[HSE06] CsMnO6At (P312) (remark: doubtful): theoretical max. energy gap near EF = 2.068 eV
[PBEsol] CePtSi (I41md), (100) surface, 6.1 Å thick: density of states within about 0.2 eV of the Fermi energy = 2.954 states/eV per atom